formula, space group, experimental value, method, remark, formation energy from the elements [eV/atom]
SnSi3O8, R3m, -, PBE+D3(BJ), doubtful: it includes the strain energy of another functional's geometry, -2.24
SrAg4CdO4, C2, -, PBE, -, -0.77
MoB2, P63/mmc, MoB2 (phase not stated): formation enthalpy -23 kcal/mol (298 K), r2SCAN, -, -0.34
Ga4SnSiO10, Amm2, -, SevenNet-0+D3(BJ) (machine-learned potential), -, -1.99
AsSbO4, Pnna, -, PBEsol, doubtful: it includes the strain energy of another functional's geometry, -1.34
Sr2ZrSnO6, P4/mmm, -, r2SCAN, doubtful: it includes the strain energy of another functional's geometry, -3.05
CdPb6Se2Te5, R3m, -, PW91, doubtful: it includes the strain energy of another functional's geometry, -0.31
CaPbTi2O6, Amm2, -, PBE, -, -2.75
PtIrSi2, Pm, -, PBEsol, -, -0.79
TaRu2Al, P4/mmm, -, LDA, -, -0.64
HfNiSi2, Pmma, -, PBEsol, doubtful: it includes the strain energy of another functional's geometry, -0.54
InAl2, I4/mmm, -, LDA, -, 0.12